compound; space group; system; method; result
monoclinic Cd₂Pb₂SbP₃; C2; -; r2SCAN+rVV10; "shear modulus G 23 GPa; Young's modulus (Y) 59 GPa"
orthorhombic MgGa₂GeN₄; Pmn2₁; wavelength: 589; HSE06 hybrid DFT; "HSE06 refractive index at 589 nm 2.17; birefringence at 589 nm from the HSE06 band structure 0.021"